Computed values

When a Ca-on-Sn substitution (Ca_Sn) in ordered inverse spinel Zn2SnO4 in P4_122, #91 (atoms exchanged with reservoirs of the pure elements) is calculated with HSE06 (remark: not checked against measurements), the formation energy (E_F = E_g/2) is 1.32 eV, the ground-state defect charge for E_F − E_V = E_g/2 is -2 e, the defect formation energy at the valence band maximum (q = +2) is 0.38 eV, the defect formation energy at the valence band maximum (q = +1) is 0.53 eV, the defect formation energy at the valence band maximum (q = 0) is 1.76 eV and the defect formation energy at the valence band maximum (q = -2) is 4.66 eV.
When As on Si's site in zinc-blende GeSi in F-43m (with the pure elements as reservoirs) is calculated with rev-vdW-DF2 with HSE06 band edges (remark: not checked against measurements), the formation energy (E_F = E_g/2) is 0.34 eV and the ground-state defect charge for E_F − E_V = E_g/2 is 1 e.
When an Y-on-Sb substitution (Y_Sb) in tellurantimony (Sb2Te3) (atoms exchanged with reservoirs of the pure elements) is calculated with rev-vdW-DF2 with HSE06 band edges (remark: an unsure finite-size correction; not checked against measurements), the formation energy (E_F = E_g/2) is -3.10 eV and the ground-state defect charge for E_F − E_V = E_g/2 is 0.00 e.
We ran r²SCAN with HSE06 band edges on F on As's site in CuAu-ordered GaAlAs2 in P-4m2 (an ordered alloy, with the pure elements as reservoirs) (remark: not checked against measurements) and found that its formation energy (E_F = E_g/2) is -1.47 eV and its ground-state defect charge for E_F − E_V = E_g/2 is 0.00 e.
When a Si-on-Ba substitution (Si_Ba) in tetragonal BaTiO3 in P4mm, #99 (atoms exchanged with reservoirs of the pure elements) is calculated with r²SCAN with HSE06 band edges (remark: the perfect host is probably unstable at 0 K; not checked against measurements), the formation energy (E_F = E_g/2) is 2.10 eV and the ground-state defect charge for E_F − E_V = E_g/2 is 2 e.
We ran rev-vdW-DF2 with HSE06 band edges on a B-on-O substitution (B_O) in HfO2 in Pca2_1, #29 (substitutional 4a site bonded to 3 Hf and 1 O, mean bond length at the site 2.21 Å, atoms exchanged with the pure elemental phases) (remark: an unsure finite-size correction; not checked against measurements) and found that its formation energy (E_F = E_g/2) is 6.77 eV and its ground-state defect charge for E_F − E_V = E_g/2 is 5 e.
When Cu on Mo's site in 3R-MoS2 in R3m (with the pure elements as reservoirs) is calculated with r²SCAN+rVV10 with HSE06 band edges (remark: not checked against measurements), the formation energy (E_F = E_g/2) is 5.79 eV and the ground-state defect charge for E_F − E_V = E_g/2 is -1 e.
We ran rev-vdW-DF2 with HSE06 band edges on Er on In's site in cubic InP in F-43m (with the pure elements as reservoirs) (remark: the guest's 4f shell is frozen; not checked against measurements) and found that its formation energy (E_F = E_g/2) is -1.17 eV and its ground-state defect charge for E_F − E_V = E_g/2 is 0.00 e.